Computed values

an isolated slab with 6 metal-atom layers built from bulk P21/c Hf0.5Zr0.5O2 in the (-111) orientation (Hf and Zr in alternate planes, 2×1 cell, bare, doped with 2 La for Hf and 1 O vacancy per 88 Å² cell, dopants in the second cation layer) was studied in r2SCAN on r2SCAN+rVV10 geometries (remark: not checked against measurements), where its ΔE_sol(La) (hex. La2O3 in, monoclinic HfO2 out) equals 1.012 eV per La and its vacuum-level step change ΔΔE_vac (doped minus undoped, dopant side minus opposite side) equals -0.16 eV.
A C atom (bonded to H and 2 O, and to O of the surface) of intact adsorbed HCOOH on clean hexagonal La2O3(0001) (θ = 0.83 nm⁻²) was studied in r2SCAN on r2SCAN+rVV10 geometries (remark: at best metastable, as a reacted form is lower; a bond of the surface opens), where its atoms-in-molecules (AIM) charge on C in the ground state equals 1.62 e.